Relaxed structures from a DFT study of interstitial C near the interface of HfO2/SiO2 on Si(001) (model 2)

They can include metastable forms and reference structures, such as a clean host or a free molecule. Learned potentials proposed many of the starting structures, and made any amorphous part.

A periodic cell (CH4Hf33O130Si122, charge -2), relaxed in r2SCAN:
290
Lattice="10.8885 0 0 0 10.8885 0 -0.2638 -0.329 39.0348" pbc="T T T"
O 7.917 7.931 0.234
O 2.719 8.035 0.284
O 2.64 2.52 0.38
Si 1.624 6.864 0.629
Si 8.989 9.123 0.594
Si 7.32 1.577 0.667
Si 8.938 3.39 0.748
Si 6.801 6.834 0.728
Si 1.546 1.374 0.78
Si 3.72 3.661 0.822
Si 3.821 9.153 0.781
Si 10.749 7.984 1.771
Si 5.436 2.479 1.887
Si 7.996 5.19 1.943
Si 10.742 2.492 1.986
Si 2.596 5.273 2.086
Si 5.339 7.996 2.125
Si 2.647 10.686 2.083
Si 8.068 10.716 2.072
Si 9.435 6.595 3.232
Si 1.19 9.299 3.3
Si 9.492 1.11 3.422
Si 4.069 1.166 3.35
Si 1.182 3.905 3.368
Si 6.665 3.873 3.358
Si 3.991 6.588 3.437
Si 6.676 9.397 3.437
Si 2.639 2.542 4.658
Si 8.072 2.514 4.688
Si 10.739 5.275 4.705
Si 2.575 7.97 4.69
Si 8.092 7.963 4.656
Si 5.337 5.214 4.756
Si 10.817 10.642 4.757
Si 5.326 10.718 4.796
Si 1.304 1.161 6.045
Si 6.724 6.609 6.045
Si 6.72 1.189 6.095
Si 3.961 3.876 6.097
Si 9.402 3.889 6.064
Si 1.239 6.612 6.063
Si 3.935 9.324 6.079
Si 9.424 9.301 6.085
Si 5.357 2.54 7.439
Si 10.806 2.524 7.377
Si 2.602 5.26 7.42
Si 8.057 5.254 7.418
Si 5.331 7.956 7.391
Si 10.788 7.956 7.434
Si 2.614 10.696 7.439
Si 8.063 10.688 7.42
Si 3.999 1.162 8.769
Si 9.439 1.175 8.754
Si 1.252 3.888 8.767
Si 6.712 3.914 8.806
Si 3.971 6.617 8.787
Si 9.419 6.601 8.78
Si 1.251 9.326 8.793
Si 6.694 9.308 8.758
Si 2.647 2.543 10.085
Si 8.125 2.567 10.125
Si 10.765 5.234 10.118
Si 5.333 5.264 10.146
Si 8.06 7.961 10.118
Si 5.346 10.674 10.098
Si 10.74 10.666 10.114
Si 2.625 7.99 10.153
Si 1.25 1.168 11.366
Si 6.748 1.153 11.388
Si 3.994 3.877 11.493
Si 1.21 6.609 11.462
Si 6.714 6.62 11.504
Si 9.379 9.316 11.516
Si 4.004 9.358 11.514
Si 9.456 3.924 11.569
Si 0.01 2.505 12.8
Si 5.429 2.476 12.751
Si 2.585 5.255 12.779
Si 8.021 10.726 12.83
Si 2.572 10.758 12.756
Si 8.035 5.276 12.922
Si 10.724 7.929 12.855
Si 5.407 8.022 12.863
Si 3.955 1.237 14.088
Si 9.479 1.168 14.106
Si 3.988 6.612 14.083
Si 1.246 9.346 14.09
Si 1.364 3.833 14.225
Si 6.712 3.792 14.232
Si 6.653 9.469 14.316
Si 9.333 6.673 14.359
Si 4.945 4.886 15.303
Si 3.379 3.108 15.409
Si 10.528 4.909 15.372
Si 2.8 8.16 15.352
Si 10.636 10.525 15.429
Si 8.366 2.645 15.525
Si 4.863 10.527 15.534
Si 8.272 8.451 15.681
O 9.414 3.839 15.914
O 3.858 9.283 15.917
O 9.517 9.462 16.027
H 0.398 0.277 16.607
O 2.083 7.448 16.634
H 5.254 5.24 16.72
O 0.424 5.321 16.726
O 8.038 1.877 16.933
O 5.049 0.39 16.988
O 3.787 2.707 16.989
O 7.551 8.307 17.174
Si 1.179 6.464 17.515
Si 4.641 1.68 17.896
O 0.02 7.354 18.203
Si 7.598 1.452 18.432
O 2.127 5.63 18.545
O 7.558 10.703 18.508
O 6.076 2.06 18.602
Si 7.573 9.09 18.598
O 3.584 1.494 19.147
O 3.882 7.449 19.081
O 8.892 8.608 19.418
O 4.174 9.97 19.409
O 8.641 2.027 19.544
O 6.328 8.521 19.503
Si 10.345 7.906 19.598
Si 3.066 6.198 19.712
Si 4.757 8.548 19.882
Si 3.636 0.337 20.242
O 4.177 5.186 20.266
O 0.571 8.792 20.294
O 10.461 3.818 20.559
O 9.965 6.6 20.554
Si 9.646 2.409 20.798
O 6.788 5.808 20.779
O 2.016 6.587 20.916
O 2.226 -0.111 20.956
O 10.737 1.167 20.987
Si 5.416 5.136 21.305
O 4.266 8.379 21.437
O 4.585 0.695 21.486
O 5.571 3.584 21.684
Hf 8.273 6.715 21.703
Hf 1.945 8.529 21.732
O 6.993 10.465 21.697
Hf 0.258 5.259 21.817
Si 1.015 0.564 21.924
O 8.784 2.46 22.18
O 9.128 8.646 22.224
Si 5.712 0.226 22.503
O 6.845 7.973 22.652
Si 7.731 9.37 22.656
O 0.667 10.041 22.697
O 9.223 5.459 22.812
O 5.084 5.792 22.807
O 1.671 1.602 22.925
O 0.021 3.721 23.047
O 0.576 7.389 22.971
O 2.05 5.053 23.119
O 6.133 1.5 23.421
O 2.927 8.231 23.531
Hf 5.444 3.509 23.623
Hf 4.93 7.746 23.63
O 5.414 10.003 23.678
Hf 9.15 3.344 23.923
O 8.18 10.095 24.033
Hf 1.645 3.225 24.118
Hf 10.376 8.9 24.062
O 7.24 4.016 24.243
O 3.696 2.808 24.279
Hf 1.96 6.594 24.468
O 8.955 7.761 25.006
Hf 6.739 0.403 25.209
O -0.092 2.438 25.213
O 3.819 6.577 25.177
O 8.305 1.881 25.265
O 0.648 5.251 25.331
O 6.149 7.555 25.297
O 0.104 10.291 25.431
O 0.662 7.854 25.602
O 5.24 4.407 25.81
O 9.115 4.512 25.907
O 5.851 2 26.024
O 2.087 3.401 26.126
Hf 9.993 6.371 26.148
Hf 9.843 0.861 26.319
Hf 3.95 2.746 26.392
Hf 7.19 3.636 26.367
Hf 7.508 8.572 26.482
O 5.756 10.086 26.453
O 8.259 10.488 26.526
Hf 5.163 6.316 26.755
Hf 0.247 3.728 27.016
O 3.389 0.982 27.237
O 3.15 8.81 27.219
Hf 1.247 9.474 27.183
O 6.863 5.275 27.493
O 8.96 7.553 27.517
O 9.748 2.364 27.697
O 0.082 0.077 27.904
O -0.143 5.551 27.864
O 6.25 7.81 27.861
Hf 4.526 10.143 28.142
O 7.217 2.808 28.25
O 3.967 3.526 28.254
O 3.826 6.224 28.25
O 0.752 8.014 28.422
O 1.15 2.669 28.465
O 6.505 10.154 29.097
Hf 2.928 1.955 29.165
O 2.327 10.026 29.188
Hf 9.952 7.164 29.332
Hf 2.728 7.781 29.291
O 4.621 0.856 29.443
Hf 10.551 1.42 29.498
Hf 7.213 4.523 29.473
Hf 6.616 1.319 29.597
O 8.628 0.833 29.657
O 8.908 5.48 29.729
O 4.481 8.652 29.677
Hf 6.417 8.15 29.919
Hf 4.165 4.828 29.964
O 6.003 6.069 29.977
O 8.569 8.451 30.127
O 5.681 3.255 30.239
O 1.624 1.256 30.541
O 2.813 3.455 30.594
O 2.879 6.183 30.608
O 10.495 10.534 30.795
O 10.572 2.849 31.014
O -0.095 6.372 30.972
O 1.665 8.243 31.021
Hf 1.604 10.212 31.246
O 7.941 3.758 31.252
Hf 8.517 10.374 31.269
O 7.025 1.136 31.544
Hf 9.781 4.663 31.54
O 6.766 9.251 31.706
Hf 1.573 2.731 32.121
O 4.989 4.769 32.13
O 3.316 10.118 32.214
Hf 6.234 2.977 32.308
Hf 1.584 6.534 32.254
O 0.873 4.593 32.529
O 5.456 7.394 32.557
C 4.547 1.659 32.848
O 3.364 2.279 32.846
O 1.041 0.643 32.956
Si 6.223 8.703 33.147
Si 4.759 6.024 33.156
O 8.867 10.364 33.243
O 9.024 5.261 33.263
Si 4.121 -0.058 33.41
O 3.207 6.293 33.392
O 0.613 7.641 33.578
O 5.297 9.802 33.884
O 7.475 8.389 34.136
O 6.593 3.371 34.203
Si 1.58 0.847 34.469
O 1.43 2.529 34.504
O 5.591 5.796 34.513
Si 8.58 9.525 34.601
O 3.05 0.204 34.652
Si 9.227 5.132 34.85
O 10.105 3.787 35.137
Si 0.062 7.643 35.078
Si 6.39 4.586 35.226
O 9.944 8.908 35.233
O 10.045 6.365 35.457
Si 0.717 3.503 35.636
O 0.676 0.337 35.709
O 7.855 5.073 35.697
O 1.581 4.833 35.827
O 7.895 10.35 35.839
O 1.335 7.501 36.11
O 5.487 4.258 36.522
Si 1.898 6.122 36.774
O 0.663 2.614 36.987
O 3.515 6.13 36.968
Si 0.182 1.064 37.075
O 9.469 1.032 37.185
Si 8.305 -0.085 37.335
Si 4.656 5.143 37.583
O 7.064 0.602 38.15
O 1.107 5.869 38.184
O 8.942 9.57 38.197
O 0.818 0.376 38.387
H 9.046 3.462 38.4
O 5.709 6.019 38.443
O 3.915 4.04 38.479
H 4.19 9.421 38.611

A periodic cell (CH4Hf33O130Si122), relaxed in r2SCAN:
290
Lattice="10.8885 0 0 0 10.8885 0 -0.2638 -0.329 39.0348" pbc="T T T"
O 7.935 7.965 0.197
O 2.65 2.551 0.337
O 2.717 8.056 0.251
Si 7.322 1.604 0.623
Si 1.629 6.878 0.59
Si 9.004 9.159 0.551
Si 1.554 1.404 0.727
Si 8.945 3.42 0.704
Si 6.825 6.862 0.685
Si 3.825 9.173 0.73
Si 3.731 3.692 0.775
Si 10.757 8.008 1.729
Si 5.442 2.507 1.847
Si 10.749 2.519 1.942
Si 8.011 5.216 1.908
Si 2.653 10.712 2.031
Si 8.074 10.745 2.031
Si 2.606 5.294 2.05
Si 5.348 8.02 2.075
Si 9.444 6.622 3.195
Si 4.072 1.19 3.305
Si 1.189 3.928 3.327
Si 6.673 3.9 3.318
Si 1.2 9.323 3.255
Si 9.499 1.136 3.378
Si 4.003 6.613 3.393
Si 6.681 9.422 3.391
Si 2.643 2.562 4.625
Si 8.095 7.989 4.622
Si 8.079 2.538 4.655
Si 5.345 5.238 4.722
Si 10.748 5.299 4.671
Si 2.585 7.993 4.654
Si 10.823 10.665 4.717
Si 5.33 10.742 4.756
Si 1.307 1.18 6.012
Si 9.411 3.914 6.031
Si 1.247 6.635 6.03
Si 6.729 6.632 6.013
Si 3.943 9.348 6.044
Si 6.724 1.21 6.06
Si 3.967 3.899 6.062
Si 9.429 9.326 6.051
Si 10.81 2.543 7.356
Si 5.362 2.561 7.417
Si 2.608 5.283 7.398
Si 8.063 5.276 7.396
Si 5.337 7.979 7.37
Si 10.793 7.978 7.411
Si 2.619 10.717 7.416
Si 8.067 10.711 7.398
Si 4.002 1.182 8.748
Si 9.442 1.197 8.737
Si 1.256 3.909 8.745
Si 6.699 9.333 8.74
Si 6.715 3.936 8.784
Si 3.978 6.639 8.768
Si 9.425 6.622 8.76
Si 1.253 9.35 8.774
Si 2.648 2.56 10.08
Si 8.123 2.586 10.121
Si 5.34 5.288 10.14
Si 10.769 5.254 10.111
Si 2.626 8.008 10.149
Si 8.063 7.981 10.113
Si 5.349 10.697 10.093
Si 10.745 10.689 10.109
Si 1.254 1.186 11.369
Si 6.749 1.173 11.391
Si 3.999 3.898 11.484
Si 1.216 6.622 11.46
Si 6.718 6.64 11.504
Si 9.385 9.335 11.512
Si 4.008 9.376 11.511
Si 9.459 3.942 11.563
Si 0.009 2.522 12.812
Si 5.429 2.498 12.765
Si 2.591 5.273 12.793
Si 8.024 10.743 12.843
Si 2.576 10.776 12.768
Si 8.037 5.296 12.934
Si 10.73 7.945 12.866
Si 5.41 8.039 12.876
Si 9.48 1.186 14.12
Si 3.956 1.257 14.102
Si 3.993 6.628 14.099
Si 1.249 9.364 14.101
Si 6.71 3.815 14.246
Si 1.357 3.855 14.239
Si 6.654 9.488 14.331
Si 9.334 6.693 14.371
Si 4.945 4.902 15.329
Si 3.374 3.123 15.44
Si 10.526 4.931 15.394
Si 2.797 8.173 15.372
Si 10.64 10.544 15.447
Si 8.362 2.66 15.546
Si 4.863 10.549 15.556
Si 8.27 8.469 15.706
O 9.409 3.86 15.915
O 3.861 9.299 15.915
O 9.52 9.477 16.027
H 0.404 0.294 16.623
O 2.076 7.465 16.647
O 0.433 5.334 16.738
H 5.248 5.253 16.747
O 8.033 1.889 16.944
O 5.037 0.407 17.006
O 3.778 2.718 17.01
O 7.55 8.325 17.189
Si 1.176 6.481 17.538
Si 4.634 1.693 17.926
O 0.008 7.366 18.213
Si 7.593 1.464 18.45
O 7.547 10.715 18.516
O 6.072 2.077 18.613
O 2.126 5.649 18.559
Si 7.57 9.103 18.622
O 3.873 7.47 19.108
O 3.579 1.503 19.173
O 8.895 8.628 19.43
O 4.193 9.988 19.442
O 6.33 8.523 19.522
O 8.641 2.037 19.552
Si 10.34 7.913 19.615
Si 3.063 6.211 19.733
Si 4.76 8.558 19.912
Si 3.634 0.346 20.272
O 4.175 5.192 20.269
O 0.575 8.788 20.31
O 10.463 3.82 20.575
O 9.957 6.606 20.567
Si 9.646 2.411 20.808
O 6.785 5.824 20.774
O 2.013 6.585 20.94
O 2.221 -0.115 20.972
O 10.731 1.164 20.994
Si 5.421 5.139 21.297
O 4.568 0.711 21.526
O 4.27 8.382 21.466
O 5.585 3.585 21.67
Hf 8.264 6.718 21.717
O 6.976 10.473 21.717
Hf 0.251 5.263 21.83
Hf 1.941 8.53 21.756
Si 1.004 0.558 21.934
O 8.78 2.458 22.188
O 9.117 8.647 22.233
Si 5.703 0.24 22.532
O 6.839 7.978 22.678
Si 7.723 9.379 22.67
O 0.658 10.037 22.711
O 9.209 5.459 22.827
O 5.091 5.778 22.813
O 1.659 1.599 22.934
O 0.567 7.386 22.996
O 0.012 3.731 23.068
O 2.045 5.05 23.142
O 6.122 1.512 23.457
Hf 5.433 3.536 23.608
Hf 4.927 7.737 23.648
O 2.925 8.225 23.557
O 5.42 10.013 23.713
Hf 9.138 3.34 23.928
O 8.196 10.109 24.038
Hf 1.636 3.213 24.124
Hf 10.352 8.895 24.069
O 3.698 2.801 24.282
O 7.225 4.007 24.261
Hf 1.956 6.586 24.488
O 8.942 7.769 25.046
Hf 6.728 0.384 25.227
O -0.109 2.43 25.216
O 3.824 6.554 25.18
O 8.291 1.873 25.278
O 6.146 7.541 25.329
O 0.65 5.249 25.373
O 0.095 10.281 25.438
O 0.65 7.849 25.63
O 5.231 4.372 25.826
O 9.109 4.502 25.925
O 5.856 1.952 26.115
O 2.072 3.355 26.138
Hf 9.973 6.364 26.166
Hf 9.831 0.852 26.309
Hf 3.949 2.716 26.374
Hf 7.184 3.614 26.377
Hf 7.478 8.56 26.541
O 5.745 10.053 26.478
O 8.246 10.476 26.545
Hf 5.164 6.289 26.764
Hf 0.24 3.722 27.024
O 3.372 0.944 27.241
O 3.12 8.765 27.236
Hf 1.218 9.436 27.163
O 6.848 5.241 27.519
O 8.928 7.519 27.559
O 9.756 2.338 27.703
O 0.093 0.063 27.903
O -0.164 5.543 27.891
O 6.209 7.781 27.91
O 3.802 6.187 28.237
Hf 4.518 10.082 28.154
O 7.26 2.794 28.271
O 3.93 3.484 28.256
O 0.713 8.007 28.445
O 1.135 2.695 28.51
Hf 2.922 1.895 29.122
O 6.5 10.087 29.111
O 2.324 10 29.204
Hf 2.697 7.722 29.264
Hf 9.93 7.109 29.351
O 4.61 0.801 29.459
Hf 6.62 1.264 29.53
Hf 10.555 1.387 29.473
Hf 7.192 4.476 29.502
O 8.645 0.778 29.636
O 4.438 8.601 29.705
O 8.904 5.401 29.763
Hf 4.145 4.797 29.938
O 5.957 6.01 29.957
Hf 6.364 8.1 29.994
O 5.652 3.194 30.215
O 8.526 8.388 30.191
O 1.613 1.222 30.513
O 2.787 6.09 30.549
O 2.856 3.359 30.656
O 10.51 10.487 30.803
O -0.122 6.327 31.003
O 1.663 8.196 31.021
O 10.594 2.794 31.084
Hf 1.609 10.164 31.189
Hf 8.509 10.333 31.241
O 7.868 3.756 31.355
O 6.993 1.118 31.453
Hf 9.747 4.622 31.569
O 6.712 9.329 31.744
Hf 1.56 2.705 32.058
O 4.929 4.763 32.077
Hf 1.579 6.508 32.248
O 3.303 10.042 32.241
Hf 6.118 2.905 32.277
O 5.6 7.327 32.4
O 0.917 4.541 32.53
O 3.926 2.203 32.674
O 1.162 0.702 32.925
C 4.779 1.332 33.054
Si 4.799 6.034 33.073
Si 6.26 8.631 33.144
O 8.893 10.369 33.215
O 9.059 5.317 33.269
O 3.272 6.415 33.318
Si 4.056 10.559 33.54
O 0.589 7.574 33.586
O 5.185 9.497 34
O 6.495 3.373 34.142
O 7.528 8.374 34.115
O 5.65 5.842 34.431
Si 1.595 0.852 34.472
O 1.626 2.546 34.466
Si 8.613 9.535 34.575
O 3.011 0.105 34.731
Si 9.271 5.118 34.844
O 10.214 3.788 35.03
Si 0.055 7.625 35.089
Si 6.392 4.6 35.163
O 9.964 8.91 35.224
O 10.043 6.352 35.517
O 0.597 0.403 35.644
Si 0.82 3.531 35.566
O 7.885 4.971 35.656
O 1.659 4.872 35.774
O 7.919 10.377 35.798
O 1.344 7.526 36.104
O 5.47 4.305 36.453
Si 1.93 6.153 36.752
O 0.71 2.653 36.92
Si 0.162 1.127 37.036
O 3.543 6.191 36.957
O 9.452 1.102 37.167
Si 8.309 -0.045 37.297
Si 4.676 5.181 37.545
O 7.056 0.626 38.108
O 1.132 5.864 38.151
O 8.959 9.618 38.162
O 0.817 0.423 38.329
H 9.056 3.504 38.361
O 3.935 4.074 38.439
O 5.752 6.032 38.398
H 4.19 9.437 38.555

A periodic cell (CH4Hf33O130Si122), relaxed in r2SCAN:
290
Lattice="10.8885 0 0 0 10.8885 0 -0.2638 -0.329 39.0348" pbc="T T T"
O 7.934 7.961 0.203
O 2.717 8.051 0.261
O 2.651 2.546 0.353
Si 7.326 1.604 0.629
Si 1.629 6.874 0.604
Si 9.003 9.155 0.556
Si 1.557 1.398 0.747
Si 8.948 3.418 0.711
Si 6.822 6.858 0.689
Si 3.824 9.17 0.74
Si 3.726 3.69 0.792
Si 10.756 8.006 1.738
Si 5.444 2.506 1.853
Si 8.01 5.214 1.913
Si 10.749 2.516 1.953
Si 2.656 10.707 2.047
Si 8.074 10.742 2.036
Si 2.602 5.292 2.067
Si 5.348 8.015 2.082
Si 9.443 6.62 3.202
Si 4.075 1.189 3.315
Si 1.186 3.925 3.34
Si 6.675 3.898 3.324
Si 1.199 9.32 3.265
Si 9.498 1.133 3.386
Si 4.003 6.611 3.403
Si 6.681 9.419 3.397
Si 2.644 2.56 4.634
Si 8.095 7.988 4.628
Si 8.079 2.537 4.662
Si 5.347 5.236 4.729
Si 10.745 5.298 4.68
Si 2.585 7.991 4.663
Si 10.823 10.663 4.725
Si 5.332 10.74 4.764
Si 1.307 1.178 6.019
Si 9.41 3.912 6.038
Si 1.247 6.633 6.037
Si 6.73 6.63 6.019
Si 6.725 1.209 6.067
Si 3.968 3.898 6.069
Si 3.944 9.347 6.051
Si 9.429 9.324 6.057
Si 10.811 2.542 7.362
Si 5.363 2.56 7.423
Si 2.609 5.281 7.405
Si 8.062 5.275 7.403
Si 5.338 7.978 7.376
Si 10.794 7.977 7.417
Si 2.619 10.716 7.422
Si 8.068 10.71 7.405
Si 9.443 1.196 8.742
Si 6.699 9.332 8.745
Si 4.003 1.182 8.753
Si 1.257 3.908 8.751
Si 6.715 3.935 8.79
Si 3.978 6.638 8.773
Si 9.425 6.621 8.765
Si 1.253 9.349 8.779
Si 2.649 2.56 10.085
Si 8.124 2.586 10.126
Si 5.34 5.288 10.145
Si 10.77 5.253 10.116
Si 8.064 7.98 10.117
Si 5.35 10.696 10.098
Si 10.746 10.689 10.114
Si 2.626 8.007 10.153
Si 1.254 1.186 11.373
Si 6.75 1.173 11.394
Si 3.999 3.898 11.488
Si 1.216 6.622 11.464
Si 6.719 6.64 11.507
Si 9.386 9.335 11.516
Si 4.008 9.377 11.514
Si 9.46 3.942 11.567
Si 0.01 2.522 12.816
Si 5.429 2.498 12.768
Si 2.591 5.273 12.796
Si 8.024 10.743 12.846
Si 2.577 10.776 12.771
Si 8.038 5.296 12.936
Si 10.731 7.945 12.87
Si 5.412 8.04 12.878
Si 9.481 1.186 14.123
Si 3.956 1.258 14.104
Si 3.995 6.63 14.1
Si 1.25 9.365 14.104
Si 6.711 3.816 14.248
Si 1.357 3.857 14.242
Si 6.655 9.489 14.333
Si 9.334 6.694 14.373
Si 4.946 4.904 15.33
Si 3.376 3.125 15.44
Si 10.526 4.932 15.397
Si 2.799 8.174 15.373
Si 10.641 10.545 15.45
Si 8.362 2.66 15.546
Si 4.864 10.549 15.557
Si 8.271 8.469 15.707
O 9.408 3.859 15.915
O 3.862 9.3 15.918
O 9.521 9.478 16.029
H 0.404 0.295 16.627
O 2.077 7.461 16.643
O 0.428 5.333 16.743
H 5.248 5.254 16.748
O 8.033 1.888 16.944
O 5.04 0.41 17.006
O 3.783 2.722 17.009
O 7.551 8.324 17.19
Si 1.176 6.48 17.538
Si 4.637 1.696 17.925
O 0.012 7.37 18.213
Si 7.595 1.464 18.45
O 7.551 10.715 18.515
O 6.075 2.078 18.615
O 2.128 5.646 18.556
Si 7.571 9.104 18.621
O 3.874 7.471 19.097
O 3.579 1.507 19.169
O 8.894 8.625 19.431
O 4.189 9.99 19.432
O 8.644 2.037 19.55
O 6.328 8.528 19.519
Si 10.343 7.916 19.614
Si 3.066 6.212 19.728
Si 4.758 8.561 19.902
Si 3.635 0.35 20.266
O 4.182 5.197 20.262
O 0.575 8.796 20.307
O 10.463 3.822 20.57
O 9.963 6.609 20.567
Si 9.648 2.413 20.806
O 6.793 5.825 20.771
O 2.017 6.59 20.933
O 2.225 -0.11 20.97
O 10.736 1.169 20.994
Si 5.427 5.142 21.292
O 4.575 0.715 21.514
O 4.266 8.385 21.456
O 5.589 3.588 21.667
Hf 8.27 6.722 21.715
Hf 1.946 8.534 21.748
O 6.985 10.483 21.717
Hf 0.254 5.262 21.826
Si 1.01 0.564 21.933
O 8.78 2.459 22.186
O 9.12 8.656 22.234
Si 5.705 0.244 22.526
O 6.839 7.981 22.662
Si 7.722 9.382 22.669
O 0.663 10.042 22.71
O 9.215 5.461 22.825
O 5.094 5.782 22.806
O 1.666 1.603 22.934
O 0.571 7.39 22.989
O 0.014 3.727 23.061
O 2.047 5.052 23.132
O 6.117 1.516 23.455
O 2.925 8.228 23.549
Hf 5.436 3.545 23.605
Hf 4.928 7.745 23.637
O 5.414 10.013 23.699
Hf 9.14 3.34 23.925
O 8.178 10.097 24.05
Hf 1.638 3.22 24.123
Hf 10.365 8.896 24.061
O 3.7 2.817 24.282
O 7.229 4.011 24.26
Hf 1.96 6.589 24.48
O 8.948 7.761 25.021
Hf 6.725 0.396 25.224
O -0.108 2.43 25.214
O 3.824 6.56 25.177
O 8.293 1.877 25.276
O 6.15 7.544 25.307
O 0.652 5.243 25.352
O 0.093 10.278 25.441
O 0.654 7.846 25.626
O 5.236 4.384 25.822
O 9.114 4.5 25.923
O 5.856 1.963 26.116
O 2.071 3.357 26.14
Hf 9.98 6.363 26.146
Hf 9.833 0.854 26.312
Hf 3.953 2.735 26.376
Hf 7.188 3.619 26.378
Hf 7.499 8.566 26.497
O 5.741 10.061 26.462
O 8.246 10.484 26.547
Hf 5.171 6.3 26.755
Hf 0.238 3.725 27.017
O 3.378 0.959 27.241
O 3.118 8.787 27.234
Hf 1.212 9.442 27.175
O 6.854 5.254 27.509
O 8.941 7.526 27.534
O 9.752 2.344 27.703
O 0.087 0.073 27.907
O -0.142 5.557 27.868
O 6.232 7.802 27.874
Hf 4.514 10.111 28.136
O 3.824 6.21 28.244
O 7.256 2.804 28.275
O 3.936 3.501 28.256
O 1.13 2.711 28.513
O 0.726 8.006 28.46
Hf 2.917 1.917 29.122
O 6.5 10.124 29.092
O 2.31 10.007 29.204
Hf 9.942 7.094 29.329
Hf 2.711 7.736 29.274
O 4.599 0.816 29.467
Hf 6.605 1.289 29.55
Hf 10.547 1.419 29.486
Hf 7.197 4.5 29.498
O 8.629 0.816 29.684
O 8.943 5.364 29.723
O 4.452 8.627 29.685
O 5.991 6.059 29.941
Hf 6.39 8.131 29.931
Hf 4.163 4.816 29.954
O 5.663 3.205 30.211
O 8.545 8.398 30.155
O 1.61 1.238 30.52
O 2.787 6.094 30.549
O 2.873 3.368 30.647
O 10.509 10.48 30.784
O -0.132 6.344 31.007
O 10.553 2.795 31.071
O 1.7 8.206 31.052
Hf 1.597 10.175 31.183
Hf 8.525 10.328 31.234
O 7.826 3.836 31.376
O 6.943 1.129 31.499
Hf 9.754 4.621 31.564
O 6.74 9.304 31.716
O 4.994 4.837 32.031
Hf 1.606 2.693 32.091
O 3.326 10.105 32.205
Hf 6.132 2.897 32.281
Hf 1.575 6.496 32.254
O 0.916 4.532 32.516
O 5.509 7.396 32.489
C 3.952 2.25 32.672
O 1.107 0.668 32.938
O 4.721 1.262 33.072
Si 4.79 6.038 33.093
Si 6.259 8.679 33.137
O 8.888 10.368 33.212
O 9.073 5.298 33.281
O 3.245 6.343 33.349
Si 4.044 -0.273 33.502
O 0.575 7.543 33.6
O 5.261 9.682 33.955
O 7.506 8.394 34.126
O 6.431 3.286 34.181
O 5.646 5.79 34.437
Si 1.58 0.854 34.466
O 1.589 2.541 34.477
Si 8.609 9.54 34.578
O 3.037 0.165 34.694
Si 9.256 5.1 34.856
O 10.198 3.776 35.067
Si 0.033 7.606 35.099
Si 6.365 4.543 35.175
O 9.956 8.904 35.221
O 10.005 6.345 35.538
Si 0.805 3.522 35.591
O 7.864 4.913 35.648
O 0.637 0.375 35.671
O 1.645 4.862 35.791
O 7.925 10.388 35.801
O 1.322 7.513 36.115
O 5.452 4.281 36.478
Si 1.921 6.145 36.764
O 0.721 2.635 36.941
O 3.536 6.189 36.958
Si 0.181 1.107 37.053
O 9.471 1.088 37.174
Si 8.317 -0.046 37.303
Si 4.666 5.179 37.556
O 7.066 0.63 38.113
O 1.131 5.857 38.167
O 8.957 9.61 38.165
O 0.826 0.406 38.352
H 9.059 3.498 38.367
O 5.747 6.032 38.401
O 3.916 4.088 38.46
H 4.187 9.434 38.565
